Simulation summary

According to hybrid DFT (HSE06), substitutional N on the O site in amorphous In-Ga-O (In:Ga = 1:2) (O site originally coordinated by three Ga at 1.90, 1.90 and 1.97 Å and one In at 2.54 Å) (remark: a learned potential made the glass; not checked against measurements, and a related check on crystals missed; one site in one model) has a transition level ε(+/-) measured from the VBM of 1.56 eV. At the HISS level, the Sn(Ge)-Hᵢ associate in Ge (germanium) (net spin moment: 0 μB for charge +1, 1 μB for charge 0, metastable defect configuration for charge +1) (remark: one charge is never the lowest (negative U); the pair isn't bound at some charges; one charge would lose its carrier to a band; this method missed its lab check) shows a transition level ε(+/0) measured from the VBM of -0.02 eV and a transition level ε(+/0) measured down from the CBM of 1.08 eV. According to r²SCAN with HSE06 band edges, Ge(Hf) in zircon-type hafnium orthosilicate (remark: the host's gap may be too narrow) has a transition level ε(0/2-) measured from the VBM of 3.88 eV and a transition level ε(0/2-) measured down from the CBM of 3.36 eV. At the HSE06 + a hydrogenic model with r²SCAN's band mass level, Ge(Y) in monoclinic yttrium aluminum nitride YAl₃N₄ [Cm, monoclinic] (ordered alloy) (remark: the host's gap may be too narrow; this method missed its lab check) shows a transition level ε(+/0) measured from the VBM of 3.70 eV and a transition level ε(+/0) measured down from the CBM of 0.04 eV. According to hybrid DFT (HSE06), Cl on As's site in zinc-blende AlAs [F-43m] has a transition level ε(2+/0) measured from the VBM of 1.46 eV and a transition level ε(2+/0) measured down from the CBM of 0.63 eV. According to hybrid DFT (HSE06), vanadium on Mo's site in free-standing monolayer 2H-MoTe2 (remark: such values missed their lab check) has a transition level ε(+/0) measured from the VBM of -0.05 eV, a transition level ε(+/0) measured down from the CBM of 1.62 eV, an ε(+1/0) vs. vacuum of -5.27 eV, a transition level ε(0/-) measured from the VBM of 0.60 eV, a transition level ε(0/-) measured down from the CBM of 0.97 eV and an ε(0/-1) vs. vacuum of -4.62 eV. At the DD-r²SCAN level, Cu on Si's site in Si2N2O [Cmc21] (in its lowest form at each charge) (remark: not checked against measurements) shows a transition level ε(2-/3-) measured from the VBM of 6.94 eV, a ∂(ε(-2/-3) − E_VBM)/∂P of 19 meV/GPa and a ∂(E_CBM − ε(-2/-3))/∂P of 44 meV/GPa. At the DFT (r2SCAN) level, the Oᵢ-Oᵢ associate in monoclinic HfZrO₄ (HZO) [Pc, monoclinic] (ordered alloy, lowest-energy configuration for each charge state) (remark: not checked against measurements) shows a transition level ε(2+/0) measured from the VBM of 0.25 eV, a ∂(ε(+2/0) − E_VBM)/∂P of -16 meV/GPa and a ∂(E_CBM − ε(+2/0))/∂P of 29 meV/GPa. According to HSE06 + a hydrogenic model with r²SCAN's band mass, Sn(Al) in CuAu-I GaAlAs₂ (ordered alloy) (remark: not converged with the cell's size; this method missed its lab check) has a transition level ε(+/0) measured from the VBM of 1.83 eV and a transition level ε(+/0) measured down from the CBM of 0.02 eV. According to hybrid DFT (HSE06), Fᵢ in rutile (titania) (remark: a lower state may be missing; the guest may have taken a host atom's site; the host's gap is unsure; this method missed its lab check) has a transition level ε(+/-) measured from the VBM of 2.05 eV and a transition level ε(+/-) measured down from the CBM of 1.36 eV. At the hybrid DFT (HSE06) level, Wᵢ in ferroelectric lithium tantalate [R3c, rhombohedral] (remark: a lower state may be missing; spin-orbit coupling matters here, and is left out; less sure for a partly filled d or f shell; an unsure finite-size correction; the host's gap is unsure; the guest may have taken a host atom's site; this method missed its lab check) shows a transition level ε(6+/5+) measured from the VBM of 3.08 eV and a transition level ε(6+/5+) measured down from the CBM of 2.41 eV. According to dielectric-dependent range-separated hybrid r²SCAN, Si on In's site in free-standing monolayer InSe (remark: a shallow level, mostly set by the cell's size; depends on the cell's size; such values missed their lab check) has a transition level ε(+/0) measured from the VBM of 2.41 eV, a transition level ε(+/0) measured down from the CBM of 0.77 eV and an ε(+1/0) vs. vacuum of -4.54 eV. At the hybrid DFT (HSE06) level, Znᵢ in monoclinic scandium aluminum nitride ScAl₇N₈ [Cm, monoclinic] (ordered alloy) (remark: a charge may not be stable; a lower state may be missing; not converged with the cell's size; the host's gap may be too narrow; this method missed its lab check) shows a transition level ε(-/2-) measured from the VBM of 5.18 eV and a transition level ε(-/2-) measured down from the CBM of 0.19 eV. According to hybrid DFT (HSE06), the Hf(Si)-V(O) associate in α-quartz silicon dioxide [P3₂21, trigonal] (total magnetization (μB): 0 for q = 0, 1 for q = -1) (remark: the same atoms are lower as another defect) has a transition level ε(0/-) measured from the VBM of 7.07 eV and a transition level ε(0/-) measured down from the CBM of 0.75 eV. At the dielectric-dependent range-separated hybrid r²SCAN level, Si substituting for Mo in free-standing monolayer 2H-MoSe₂ (remark: such values missed their lab check) shows a transition level ε(-/2-) measured from the VBM of 2.19 eV, a transition level ε(-/2-) measured down from the CBM of 0.24 eV and an ε(-1/-2) vs. vacuum of -3.79 eV. At the r²SCAN with HSE06 band edges level, B on Ti's site in tetragonal BaTiO3 [P4mm] (remark: the perfect host is probably unstable at 0 K; the host's gap is unsure; the carriers probably lie mostly on the host's atoms; this method missed its lab check) shows a transition level ε(3+/2+) measured from the VBM of 0.41 eV and a transition level ε(3+/2+) measured down from the CBM of 2.90 eV. According to DD-RSH-CAM, Tiᵢ in AlN (aluminum nitride) (remark: a lower state may be missing; less sure for a partly filled d or f shell; this method missed its lab check) has a transition level ε(4+/3+) measured from the VBM of 1.16 eV, a transition level ε(4+/3+) measured down from the CBM of 5.23 eV, a transition level ε(3+/2+) measured from the VBM of 2.76 eV, a transition level ε(3+/2+) measured down from the CBM of 3.63 eV, a transition level ε(2+/+) measured from the VBM of 4.50 eV and a transition level ε(2+/+) measured down from the CBM of 1.89 eV. According to rev-vdW-DF2, free-standing puckered SnSe ML with P at one Se site (remark: a shallow level, mostly set by the cell's size; depends on the cell's size; such values missed their lab check) has a transition level ε(0/-) measured from the VBM of 0.24 eV, a transition level ε(0/-) measured down from the CBM of 0.78 eV and an ε(0/-1) vs. vacuum of -4.30 eV. According to G0W0@r²SCAN + r²SCAN relaxation energies, interstitial Cu in MgO [Fm-3m] (remark: a lower state may be missing; less sure for a partly filled d or f shell; the host's gap may be too narrow; not converged with the cell's size; not checked against measurements) has a transition level ε(2+/+) measured from the VBM of 1.49 eV. At the r²SCAN with HSE06 band edges level, Ni(Zr) in polar orthorhombic zirconium dioxide (remark: less sure for a partly filled d or f shell; the host's gap may be too narrow; this method missed its lab check) shows a transition level ε(0/-) measured from the VBM of 1.44 eV, a transition level ε(0/-) measured down from the CBM of 4.06 eV, a transition level ε(-/2-) measured from the VBM of 1.86 eV and a transition level ε(-/2-) measured down from the CBM of 3.64 eV. At the DD-PBE0 on r²SCAN geometries level, an extra Mo atom in amorphous Zn2SiO4 (mean over cells' lowest sites) (remark: not checked against measurements; a learned potential made the glass; charge or spin leaves the guest in some cells; an electronic state is unsure) shows a transition level ε(+/0) measured from the VBM of 4.71 eV. According to DFT (r2SCAN), V(La) in hexagonal lanthana (total magnetization (μB): 1 for q = -2, 0 for q = -3) (remark: one charge is never the lowest (negative U); this method missed its lab check) has a transition level ε(2-/3-) measured from the VBM of 0.36 eV and a transition level ε(2-/3-) measured down from the CBM of 3.87 eV. At the DD-RSH-CAM level, Hf(W) in 2H-tungsten diselenide (remark: spin-orbit coupling matters here, and is left out; less sure for a partly filled d or f shell) shows a transition level ε(-/2-) measured from the VBM of 0.77 eV and a transition level ε(-/2-) measured down from the CBM of 0.74 eV. According to PBEsol on r²SCAN geometries, amorphous SiOₓ (x = 1.5) containing one interstitial Cu atom (cell average, taking the minimum-energy configuration from each cell) (remark: not checked against measurements; the glass is a bond-switching model) has a transition level ε(+/0) measured from the VBM of 1.45 eV and a transition level ε(0/-) measured from the VBM of 1.64 eV.